Compound	Symmetry	Case	Theory	Result
trigonal Al2GdSi2	P-3m1	Ca_Gd, 1 in 6	hybrid DFT (HSE06)	density of states within about 0.4 eV of the Fermi energy 0.248 states/eV per atom; spin polarization near the Fermi level 11.90 %; cell spin magnetic moment 35.98 μB; largest atomic spin magnetic moment 7.140 μB
Y6Ge2SnSe3	P-1	P substituting for Ge, 1 in 6	DFT (r2SCAN)	density of states within about 0.4 eV of the Fermi energy 0.189 states/eV per atom
cubic Al2CuCo	Fm-3m	Zn_Cu, 1 in 8	hybrid DFT (HSE06)	density of states within about 0.4 eV of the Fermi energy 0.378 states/eV per atom
monoclinic Ta9AsTe17	Cm	-	rev-vdW-DF2	density of states within about 0.4 eV of the Fermi energy 0.398 states/eV per atom
cubic Cu4AgTi	F-43m	Zn_Cu, 1 in 16	r2SCAN+SOC	density of states within about 0.4 eV of the Fermi energy 0.546 states/eV per atom
monoclinic ordered Ba1.5Ca1.5Mg	C2/m	-	BEEF-vdW	density of states within about 0.4 eV of the Fermi energy 1.254 states/eV per atom
Si4CGe3	P3m1	B substituting for C, 1 in 4	hybrid DFT (HSE06)	density of states within about 0.4 eV of the Fermi energy 0.079 states/eV per atom
tetragonal AlCuRh14	P4/mmm	neutral Cu_Rh (site 2 of 5), 32-atom cell	DFT (LDA)	density of states within about 0.4 eV of the Fermi energy 1.335 states/eV per atom